Calculated properties

Au₂InSn [R3m] | BEEF-vdW (remark: doubtful) | electronic density of states near the Fermi level (within about 0.4 eV) 0.387 states/eV per atom
Nb₄Se₃S₅ [P3m1] | LDA | electronic density of states near the Fermi level (within about 0.4 eV) 0.554 states/eV per atom
Nb₆Zn₇ [R3̄m] | PBEsol | electronic density of states near the Fermi level (within about 0.4 eV) 0.664 states/eV per atom
V₄SSe₆Te [Cm] | r2SCAN+D3(BJ) | electronic density of states near the Fermi level (within about 0.4 eV) 0.275 states/eV per atom | near-E_F spin polarization -9.27 % | maximum site-projected spin moment 1.143 μ_B
Mo10B4AsP [I422] | LDA | electronic density of states near the Fermi level (within about 0.4 eV) 0.677 states/eV per atom
Mn₄FeRu₃Ni₄Ga₄ [P4̄3m], uniaxial ε_[111] = +1.5%, ε_⊥ = 0 | PBEsol | electronic density of states near the Fermi level (within about 0.4 eV) 0.698 states/eV per atom | near-E_F spin polarization 50.05 % | maximum site-projected spin moment 3.039 μ_B | strain energy per atom 3.102 meV per atom | σ (uniaxial, tension positive) 5.332 GPa
SnPbGe2 [Pmc21] | BEEF-vdW | electronic density of states near the Fermi level (within about 0.4 eV) 0.135 states/eV per atom
Cd₂SnGeP₄ [Ama2] | PBEsol | electronic density of states near the Fermi level (within about 0.4 eV) 0.175 states/eV per atom
Ga3B5N5P3 [P3m1], on the lattice of Al3B5N5P3 | LDA | electronic density of states near the Fermi level (within about 0.4 eV) 0.276 states/eV per atom
TaVSi₆C₈ [Pm], -3% [100] uniaxial strain | r2SCAN | electronic density of states near the Fermi level (within about 0.4 eV) 0.196 states/eV per atom | near-E_F spin polarization 6.37 % | maximum site-projected spin moment 0.779 μ_B | strain energy per atom 13.37 meV per atom | σ (uniaxial, tension positive) -12.90 GPa
Na₂CuSbS₄ [Amm2] | BEEF-vdW | electronic density of states near the Fermi level (within about 0.4 eV) 0.585 states/eV per atom
B₂NAs [P3m1] | rev-vdW-DF2 | electronic density of states near the Fermi level (within about 0.4 eV) 0.208 states/eV per atom
Mo3VSe8 [Imm2] | rev-vdW-DF2 | electronic density of states near the Fermi level (within about 0.4 eV) 0.370 states/eV per atom
Ba₄Hf₃Te₁₀ [I4/mmm] | PBEsol | electronic density of states near the Fermi level (within about 0.4 eV) 0.201 states/eV per atom
Co₃Ni₅Al₄ [P3m1] | PBEsol | electronic density of states near the Fermi level (within about 0.4 eV) 0.909 states/eV per atom | near-E_F spin polarization -34.87 % | maximum site-projected spin moment 1.475 μ_B
Mn3PtPdNi7 [Pmmm], at 1.5 GPa | PBEsol | electronic density of states near the Fermi level (within about 0.4 eV) 1.096 states/eV per atom | near-E_F spin polarization 6.35 % | maximum site-projected spin moment 3.196 μ_B
AuCu2GeTe4 [Fmm2] | TASK | electronic density of states near the Fermi level (within about 0.4 eV) 0.410 states/eV per atom
Y₅O₇ [C2/m], +4.5% [010] uniaxial strain | r2SCAN+SOC | electronic density of states near the Fermi level (within about 0.4 eV) 0.168 states/eV per atom
BaCa₃Rh₆Cu₂ [R3m], -1.2% [0001] uniaxial strain | HSE12s | electronic density of states near the Fermi level (within about 0.4 eV) 0.580 states/eV per atom | strain energy per atom 1.043 meV per atom | σ (uniaxial, tension positive) -1.559 GPa
Ta₃O₈ [Pmma], uniaxial ε_[010] = +1.5%, ε_⊥ = 0 | HSEsol | electronic density of states near the Fermi level (within about 0.4 eV) 0.322 states/eV per atom | strain energy per atom 5.992 meV per atom | σ (uniaxial, tension positive) 9.513 GPa
Ti₃MoPd₂ [P3̄m1], external pressure of 4 GPa | r2SCAN | electronic density of states near the Fermi level (within about 0.4 eV) 0.927 states/eV per atom
V₆AlGa [P4̄m2] | r2SCAN | electronic density of states near the Fermi level (within about 0.4 eV) 1.196 states/eV per atom | near-E_F spin polarization -13.01 % | maximum site-projected spin moment 0.725 μ_B
Fe₂Pd₃Au [P4/mmm], moments aligned ferromagnetically | PBEsol | electronic density of states near the Fermi level (within about 0.4 eV) 0.741 states/eV per atom | near-E_F spin polarization -54.00 % | maximum site-projected spin moment 2.942 μ_B
Sc₃TeS₂ [P3̄m1], external pressure of 3 GPa | r2SCAN+D3(BJ) | electronic density of states near the Fermi level (within about 0.4 eV) 0.546 states/eV per atom